formula & symmetry & case & functional & mean distance to the nearest neighbour [Å] & mean distance from the Cd site to its 4 nearest neighbours [Å] \\
\hline
cadmium scandium aluminum oxide (Cd$_2$Sc$_3$AlO$_8$) & R$\bar{3}$m & keeping the Zn$_2$Sc$_3$AlO$_8$ lattice & DFT (r2SCAN) & 1.980 & 2.105 \\